Within PBEsol, SrMgScPt2 (I-4m2) (on the lattice of SrMgTiPt2) (remark: without LO-TO splitting) is found to have an ω_max(Γ) of 326 cm-1.

Al₄P₃Sb (P3m1) was studied in GFN1-xTB (tight binding) (remark: without LO-TO splitting), where its ω_max(Γ) equals 455 cm-1.

Zr₂Ru₃In (P4/mmm) was studied in HSE06 (remark: without LO-TO splitting), where its ω_max(Γ) equals 276 cm-1.

SrCaMg₄Si₂Sn₂ (Amm2) (in the SrCaMg₄Ga₂Sn₂ lattice) was studied in PBEsol (remark: without LO-TO splitting), where its ω_max(Γ) equals 299 cm-1.